Formula; System; Functional; Remark; Result
clean (0001) facet of Ru; (benzene)(1,3-cyclohexadiene)ruthenium adsorbed, A = 1.01 nm² per cell; transition-state theory on rev-vdW-DF2//r²SCAN+rVV10; "this method missed its lab check on desorption; crowded by its periodic images; the adsorbed molecule has a nearly broken bond"; "Arrhenius desorption activation energy of the intact molecule at 250 °C 3.50 eV; log10 of the rate constant for non-dissociative desorption in s⁻¹ at 150 °C -21.9; log10 of the rate constant for non-dissociative desorption in s⁻¹ at 250 °C -13.9; log10 of the rate constant for non-dissociative desorption in s⁻¹ at 350 °C -8.5; log10 of the rate constant for non-dissociative desorption in s⁻¹ at 450 °C -4.7"
a-Ta₂O₅ slab with 4.7 surface OH per nm²; "HfCl4 adsorbed on a full inhibitor layer of butanethiol (bound by BuSH + OH* → C4H9S* + H2O; 3.1 per nm²), less one molecule per cell,, A = 1.27 nm² per cell"; transition-state theory on ωB97M-V//r²SCAN+rVV10; "not checked against measurements; one patch of a glass that a learned potential made; the slab has a lower form; with estimated vibrations"; "Arrhenius desorption activation energy of the intact molecule at 250 °C 1.92 eV; log10 of the rate constant for non-dissociative desorption in s⁻¹ at 150 °C -5.6; log10 of the rate constant for non-dissociative desorption in s⁻¹ at 250 °C -1.2; log10 of the rate constant for non-dissociative desorption in s⁻¹ at 350 °C 1.8"
a-SiO₂ slab with 4.1 surface OH per nm²; "tricarbonyl(cycloheptatriene)molybdenum adsorbed on a full inhibitor layer of bis(dimethylamino)dimethylsilane (bound by SiMe2(NMe2)2 + H* → SiC4H12N* + C2H7N; 2.1 per nm²), less one molecule per cell,, A = 1.45 nm² per cell"; transition-state theory on r²SCAN+rVV10; "not checked against measurements; one patch of a glass that a learned potential made; the reference layer relaxed to a lower form; the slab has a lower form; with estimated vibrations"; "Arrhenius desorption activation energy of the intact molecule at 250 °C 0.69 eV; log10 of the frequency factor for molecular desorption in s⁻¹ at 250 °C 17.9; log10 of the rate constant for non-dissociative desorption in s⁻¹ at 150 °C 9.7; log10 of the rate constant for non-dissociative desorption in s⁻¹ at 250 °C 11.3; log10 of the rate constant for non-dissociative desorption in s⁻¹ at 350 °C 12.3"
TiN(111) covered by a complete O layer continuing the N sublattice, with H on one third of the O atoms; WF6 adsorbed, A = 0.93 nm² per cell; transition-state theory on r²SCAN+rVV10; "not checked against measurements; crowded by its periodic images; the adsorbed molecule is an ion"; "Arrhenius desorption activation energy of the intact molecule at 250 °C 0.89 eV; log10 of the frequency factor for molecular desorption in s⁻¹ at 250 °C 15.4; log10 of the rate constant for non-dissociative desorption in s⁻¹ at 150 °C 4.8; log10 of the rate constant for non-dissociative desorption in s⁻¹ at 250 °C 6.8; log10 of the rate constant for non-dissociative desorption in s⁻¹ at 350 °C 8.2; log10 of the rate constant for non-dissociative desorption in s⁻¹ at 450 °C 9.1"
AlN(0001) with every outermost Al atom capped, 75% by NH₂ and 25% by NH₃; (2,4-dimethylpentadienyl)(ethylcyclopentadienyl)ruthenium adsorbed, A = 1.00 nm² per cell; transition-state theory on r²SCAN+rVV10; "not checked against measurements; crowded by its periodic images; the polar slab has an unscreened field"; "Arrhenius desorption activation energy of the intact molecule at 250 °C 0.69 eV; log10 of the frequency factor for molecular desorption in s⁻¹ at 250 °C 17.7; log10 of the rate constant for non-dissociative desorption in s⁻¹ at 150 °C 9.5; log10 of the rate constant for non-dissociative desorption in s⁻¹ at 250 °C 11.1; log10 of the rate constant for non-dissociative desorption in s⁻¹ at 350 °C 12.1; log10 of the rate constant for non-dissociative desorption in s⁻¹ at 450 °C 12.9"
a-HfO₂ slab with 6.7 surface OH per nm²; trimethylamine adsorbed, A = 1.19 nm² per cell; transition-state theory on ωB97M-V//r²SCAN+rVV10; "not checked against measurements; one patch of a glass that a learned potential made"; "Arrhenius desorption activation energy of the intact molecule at 250 °C 1.16 eV; log10 of the rate constant for non-dissociative desorption in s⁻¹ at 150 °C 3.3; log10 of the rate constant for non-dissociative desorption in s⁻¹ at 250 °C 6.0; log10 of the rate constant for non-dissociative desorption in s⁻¹ at 350 °C 7.8; log10 of the rate constant for non-dissociative desorption in s⁻¹ at 450 °C 9.1"
clean (111) facet of Cu; butylphosphonic acid adsorbed, A = 1.48 nm² per cell; transition-state theory on optB88-vdW//r²SCAN+rVV10; not checked against measurements; "Arrhenius desorption activation energy of the intact molecule at 250 °C 1.12 eV; log10 of the rate constant for non-dissociative desorption in s⁻¹ at 150 °C 5.2; log10 of the rate constant for non-dissociative desorption in s⁻¹ at 250 °C 7.8; log10 of the rate constant for non-dissociative desorption in s⁻¹ at 350 °C 9.5; log10 of the rate constant for non-dissociative desorption in s⁻¹ at 450 °C 10.7"
amorphous Si₂N₂O with surface coverages of 1.7 nm⁻² for NH₂, 3.4 nm⁻² for OH and 3.4 nm⁻² for NH; Si3H8 adsorbed, A = 1.18 nm² per cell; transition-state theory on r²SCAN+rVV10; "not checked against measurements; one patch of a glass that a learned potential made; the slab has a lower form"; "Arrhenius desorption activation energy of the intact molecule at 250 °C 0.46 eV; log10 of the frequency factor for molecular desorption in s⁻¹ at 250 °C 17.3; log10 of the rate constant for non-dissociative desorption in s⁻¹ at 150 °C 11.7; log10 of the rate constant for non-dissociative desorption in s⁻¹ at 250 °C 12.8"
amorphous Al2O3 with 7.2 OH per nm²; "MoCl5 adsorbed on a full inhibitor layer of 1,3-diisopropylimidazol-2-ylidene (bound by IiPr → IiPr*; 0.9 per nm²), 1.11 nm² cell"; transition-state theory on HSE06-D3(BJ)//r²SCAN+rVV10; "not checked against measurements; one patch of a glass that a learned potential made; the slab has a lower form; with estimated vibrations"; "Arrhenius desorption activation energy of the intact molecule at 400 °C 2.08 eV; log10 of the rate constant for non-dissociative desorption in s⁻¹ at 250 °C -0.6; log10 of the rate constant for non-dissociative desorption in s⁻¹ at 400 °C 3.9; log10 of the rate constant for non-dissociative desorption in s⁻¹ at 550 °C 6.7"
clean (110) facet of W; "HfCl4 adsorbed on a full inhibitor layer of diethyl disulfide (bound by Et2S2 → 2 C2H5S*; 2.7 per nm²), less one molecule per cell,, A = 1.48 nm² per cell"; transition-state theory on optB88-vdW//r²SCAN+rVV10; "not checked against measurements; it binds more strongly between the inhibitors; with estimated vibrations"; "Arrhenius desorption activation energy of the intact molecule at 250 °C 0.60 eV; log10 of the rate constant for non-dissociative desorption in s⁻¹ at 150 °C 9.3; log10 of the rate constant for non-dissociative desorption in s⁻¹ at 250 °C 10.7; log10 of the rate constant for non-dissociative desorption in s⁻¹ at 350 °C 11.6"
amorphous TiO2 with 4.1 OH per nm²; "bis(ethylcyclopentadienyl)ruthenium adsorbed on a full inhibitor layer of butanethiol (bound by BuSH + OH* → C4H9S* + H2O; 2.7 per nm²), less one molecule per cell,, 1.46 nm² cell"; transition-state theory on HSE06-D3(BJ)//r²SCAN+rVV10; "not checked against measurements; one patch of a glass that a learned potential made; with estimated vibrations"; "Arrhenius desorption activation energy of the intact molecule at 250 °C 0.83 eV; log10 of the rate constant for non-dissociative desorption in s⁻¹ at 150 °C 8.3; log10 of the rate constant for non-dissociative desorption in s⁻¹ at 250 °C 10.2; log10 of the rate constant for non-dissociative desorption in s⁻¹ at 350 °C 11.5"
clean (111) facet of Pt; "MoCl5 adsorbed on a full inhibitor layer of 3-hexyne (bound by hexyne → C6H9* + ½ H2; 3.0 per nm²), A = 1.67 nm² per cell"; transition-state theory on r²SCAN+rVV10; "not checked against measurements; each molecule is taken to wait as the bound ion; the adsorbed precursor is ionized, so this holds only at about one per cell; with estimated vibrations"; "Arrhenius desorption activation energy of the intact molecule at 400 °C 1.55 eV; log10 of the frequency factor for molecular desorption in s⁻¹ at 400 °C 16.8; log10 of the rate constant for non-dissociative desorption in s⁻¹ at 250 °C 1.8; log10 of the rate constant for non-dissociative desorption in s⁻¹ at 400 °C 5.2; log10 of the rate constant for non-dissociative desorption in s⁻¹ at 550 °C 7.3"